Computed values

compound, space group, method, result, measured
Al₂Ge, P6₃/mmc, HSE06+D3(BJ), computed energy band gap 0.00 eV, -
ω-Zr, P6/mmm, N12-SX, computed energy band gap 0.00 eV, "band gap 0 eV (ω, a metal, no gap)"
ordered ZnS₀.₅Se₀.₅, R3m, r2SCAN, volume per atom 21.1 Å³ per atom, -
HfTi3P2, I4mm, r2SCAN, electronic density of states near the Fermi level (within about 0.2 eV) 0.502 states/eV per atom, -